First-principles data

| Crystal | Case | Functional | Remark | Result |
|---|---|---|---|---|
| W replacing Si at the Si-terminated 3C-SiC(111)/C54 TiSi2(001) coincidence interface | solute density one per 0.59 nm², 3:7 coincidence cell, 10.7° rotation, SiC strained by 1.6% and 1%, cell setting with a shortest and c longest | RPBE | not checked against measurements; an idealized interface, with no sites tried inside the SiC | segregation energy from a substitutional site in bulk TiSi2 (negative if bound) (most stable site) -2.55 eV |
| Cl substituting for Si at the coincidence interface of C54 TiSi2(001) with N-terminated TiN(111) | substituting on the most open Si site, one solute atom per 1.38 nm², matched at 7:19 surface cells, rotated by 4.2°, TiN strained by -3.1% and -3.6%, with a the shortest axis and c the longest | r2SCAN meta-GGA | not checked against measurements; an idealized interface, with no sites tried inside the TiN; may depend strongly on the coverage | segregation energy from a substitutional site in bulk TiSi2 (negative if bound) -0.92 eV |
| Mn_Si at the coincidence-site interface between C54 TiSi2(001) and bilayer graphene | 0.59 nm² of interface per solute atom, supercell of 1:4 surface unit cells, rotated 0.1°, graphene strain -2.8% and -3.4%, cell setting with a shortest and c longest | RPBE+D4 | not checked against measurements; an idealized interface, with no sites tried inside the graphene | segregation energy from a substitutional site in bulk TiSi2 (negative if bound) (most stable site) -2.18 eV |
| zinc substituted for titanium at the (113) twin boundary in C54-structured TiSi2 | one solute atom per 0.72 nm², substituted for Ti lying 3.5 Å from the boundary plane, a and c taken as the shortest and longest axes | r2SCAN meta-GGA | not checked against measurements | segregation energy from a substitutional site in bulk TiSi2 (negative if bound) -0.37 eV |
| W in place of Ti at the coincidence-lattice heterointerface of C54 TiSi2(001) and Ru(0001) | one solute atom every 0.79 nm², ruthenium strained 2% and 1.4% to fit a 1:3 ratio of surface cells at 29.9° rotation, in the setting with a shortest and c longest | DFT (PBEsol) | not checked against measurements; an idealized interface, with no sites tried inside the Ru | segregation energy from a substitutional site in bulk TiSi2 (negative if bound) (most stable site) 0.10 eV |